Computed values

When In₆Sc₅Y (Immm, No. 71) is calculated with DFT (r2SCAN), the shear modulus G is 37.0 GPa, the elastic modulus is 94.1 GPa, the lateral contraction ratio ν is 0.27, the crystal density is 6.03 g/cm^3, the bulk modulus (K) is 69.1 GPa and the A^U is 1.4.

We ran r²SCAN+rVV10 on CaSrS₂ (P4/mmm, No. 123) and found that its effective mass of holes in the a–b plane is 0.85 m0 and its effective hole mass along the crystallographic c axis is 0.96 m0.